Computed values

crystal, system, functional, remark, C_Q (e²qQ/h) of ²H [MHz], ηQ
amorphous 5:1:6 indium-gallium-zinc oxide, "H atom (neighbours Ga at 1.58 Å (which has 3 O); nearest O at 2.69 and 2.69 Å) at an O vacancy holding one H (charge +1; as H on metal; the missing O was bonded to 2 In and 1 Ga; nearest metals Ga at 1.8 Å, In at 2.5 Å, In at 2.5 Å, Zn at 3.2 Å and In at 3.6 Å)", HSE06 on r2SCAN geometries, "such values missed their lab check, which had only other elements; a learned potential made the glass", 0.072, 0.15
a-In-Zn-O (cation ratio In:Zn = 1:5), "H atom (of a hydroxyl; nearest O at 0.976 and 2.27 Å; its O has Zn at 2.01 Å (which has 4 O), Zn at 2.14 Å (4 O), In at 2.49 Å (6 O)) at interstitial H (charge +1; as a hydroxyl; nearest metals Zn at 2.4 Å, Zn at 2.4 Å, Zn at 2.6 Å, Zn at 2.6 Å and In at 2.7 Å)", HSE06 on r2SCAN geometries, "such values missed their lab check, which had only other elements; a learned potential made the glass", 0.274, 0.02
amorphous 2:3:1 indium-gallium-zinc oxide, "H atom (neighbours Ga at 1.51 Å (which has 3 O); nearest O at 2.34 and 2.48 Å) at an O vacancy holding one H (charge -1; as H on metal; the missing O was bonded to 2 In and 2 Ga; nearest metals In at 1.6 Å, In at 2.1 Å, Ga at 2.2 Å, Ga at 2.3 Å and Zn at 3.4 Å)", HSE06 on r2SCAN geometries, "such values missed their lab check, which had only other elements; a learned potential made the glass; metals trap two of the electrons, and in HSE06 such forms are almost never as stable as charge +1", 0.088, 0.03
amorphous In-Ga-Zn oxide (In:Ga:Zn = 2:1:2), "H atom (of a hydroxyl; nearest O at 0.978 and 1.99 Å; its O has Zn at 1.96 Å (which has 4 O), Zn at 1.96 Å (4 O), Zn at 2.19 Å (5 O)) at interstitial H (charge +1; as a hydroxyl; nearest metals Zn at 2.4 Å, Zn at 2.5 Å, Zn at 2.5 Å, In at 2.6 Å and In at 3.0 Å)", HSE06 on r2SCAN geometries, "such values missed their lab check, which had only other elements; a learned potential made the glass; includes a lasting rearrangement of the glass", 0.257, 0.07